Simulation summary

quartz (silicon(IV) oxide) [P3₂21, No. 154], (V_O + Zr_Si) complex, charge 0, atom: O with 1 Si at 1.61 Å and 1 Zr at 1.92 Å, 1.9 Å from the defect by HSE06 ΔSCF on r²SCAN geometries (remark: such values missed their lab check) → ΔBE(O 1s) vs. defect-free bulk -0.87 eV
am-InGaZnO₄, O atom (neighbours Ga at 1.88 Å (which has 4 O), In at 2.06 Å (5 O), In at 2.10 Å (5 O); 2.52 Å from the defect) at an O vacancy holding one H (charge -1; as H on metal; the missing O was bonded to 1 In, 1 Ga and 1 Zn; nearest metals In at 1.9 Å, Ga at 2.1 Å, Zn at 2.1 Å, Ga at 2.8 Å and Ga at 3.2 Å) by HSE06 ΔSCF on r²SCAN geometries (remark: not checked against measurements; a learned potential made the glass; it may ionize in a larger cell; metals trap two of the electrons, and in HSE06 such forms are almost never as stable as charge +1; without the cell's charged background, about 0.2 eV higher per unit of positive charge) → O 1s core-level binding energy shift relative to the O average in the defect-free film 0.02 eV
SiO₂/Si(110) stack, O atom (bonded to 2 Si at 1.61 to 1.65 Å with an angle of 135°; 3.3 Å from the defect's centre; 0.5 Å into the amorphous SiO2 from the interface) at a Si dangling bond (backed by three Si, a centre of the Pb family) (charge 0; spin moment 1 μB; 1.0 Å into the Si from the interface) in a stack by HSE06 ΔSCF (remark: atoms' shifts narrowly missed their lab check; one small model of the interface; the mean of any spin-split line) → O 1s binding energy shift with respect to the same atom without the defect 0.00 eV